## Mn2HgS3 (Imm2), (100) surface, 4.1 Å film
PBE results
theoretical electronic band gap: 0.18 eV

## PtSnSe (P2_13, #198)
PBE results
theoretical electronic band gap: 0.38 eV

## ordered Hf0.5Ti0.5O2(100) surface (C2/m, #12), thickness t = 15.0 Å
PBE results
theoretical electronic band gap: 1.95 eV
experiment: Hf0.5Ti0.5O2 (orthorhombic, Pbcn): optical gap = 3.42 eV (film, as deposited, indirect allowed transition, XPS Hf:Ti 0.48:0.52, optical absorption)

## CdHg4Te5 (R3m)
LDA results
theoretical electronic band gap: 0.00 eV
experiment: Hg0.8Cd0.2Te (alloy, F-43m): band gap = 0.16 eV (298 K, optical absorption)